We ran HSE06 hybrid DFT on Ti$_3$S (Cmcm) and found that its density of states within about 0.2 eV of the Fermi level is 0.410 states/eV per atom. When the (10$\bar{1}$1) face of CaPt$_6$B$_2$ (P6/mmm) (14.4 Å slab) is calculated with GGA-PBEsol, the density of states within about 0.2 eV of the Fermi level is 0.386 states/eV per atom. When Hf6CuTe2 (P-62m) is calculated with GGA-PBEsol, the density of states within about 0.2 eV of the Fermi level is 0.457 states/eV per atom, the shear modulus (Hill average) is 62.90 GPa, the Young's modulus (Hill average) is 162.7 GPa, the elastic constant C11 is 219.6 GPa, the elastic constant C12 is 95.11 GPa and the elastic constant C13 is 92.77 GPa. When the (010) surface of Mg2ScSn3 (Cmmm) (14.3 Å film) is calculated with DFT-LDA, the density of states within about 0.2 eV of the Fermi level is 0.447 states/eV per atom. When the (10$\bar{1}$0) face of Mn$_3$Fe (P6$_3$/mmc) (12.7 Å slab) is calculated with GGA-PBEsol (remark: doubtful), the density of states within about 0.2 eV of the Fermi level is 1.272 states/eV per atom, the spin polarisation near the Fermi level is -2.51 % and the largest spin moment on one atom is 1.966 μB. When the (010) surface of TiW2NbO8 (Cmm2) (3.4 Å film) is calculated with r2SCAN meta-GGA, the density of states within about 0.2 eV of the Fermi level is 0.688 states/eV per atom. We ran GGA-PBEsol on the (101) surface of NiCuIn4 (P4/mmm) (7.1 Å film) and found that its density of states within about 0.2 eV of the Fermi level is 0.507 states/eV per atom. When the (001) face of Ba$_4$Ga (I4/m) (12.5 Å slab) is calculated with WC, the density of states within about 0.2 eV of the Fermi level is 1.333 states/eV per atom. When Co$_3$Al (Fm$\bar{3}$m) is calculated with DFT-LDA, the density of states within about 0.2 eV of the Fermi level is 1.402 states/eV per atom, the mean Fermi velocity is 1.780 10⁵ m/s, the spin polarisation near the Fermi level is -65.90 % and the largest spin moment on one atom is 1.553 μB. We ran DFT-LDA on the (110) surface of TiNbWAl (F-43m) (4.5 Å film) and found that its density of states within about 0.2 eV of the Fermi level is 1.131 states/eV per atom. We ran HSE06 hybrid DFT on the (110) surface of Ti4RuFe3 (P4/mmm) (4.2 Å film) and found that its density of states within about 0.2 eV of the Fermi level is 0.633 states/eV per atom. We ran GGA-PBEsol on trimanganese silicide (Pmmn) (remark: doubtful) and found that its density of states within about 0.2 eV of the Fermi level is 0.937 states/eV per atom, its spin polarisation near the Fermi level is -3.05 % and its largest spin moment on one atom is 1.816 μB. Experimentally, Mn3Si (DO3, Fm-3m) has an ordered moment of 1.72 μB (for Mn, B site). We ran GGA-PBEsol on the (100) face of Bi$_3$Sb$_2$Te$_2$ (C2/m) (14.4 Å slab) and found that its density of states within about 0.2 eV of the Fermi level is 0.345 states/eV per atom. When the (10$\bar{1}$0) face of MgLaPd (P$\bar{6}$2m) (6.6 Å slab) is calculated with r²SCAN+SOC, the density of states within about 0.2 eV of the Fermi level is 0.841 states/eV per atom. When the (100) face of FePd$_3$Cu (Cmcm) (7.8 Å slab) is calculated with r²SCAN+rVV10 (remark: doubtful), the density of states within about 0.2 eV of the Fermi level is 0.552 states/eV per atom and the spin polarisation near the Fermi level is -42.92 %. We ran GGA-PBEsol on the (11$\bar{2}$0) face of RbSmSe$_2$ (R$\bar{3}$m) (4.3 Å slab) and found that its density of states within about 0.2 eV of the Fermi level is 1.984 states/eV per atom, its spin polarisation near the Fermi level is 99.99 % and its largest spin moment on one atom is 5.285 μB.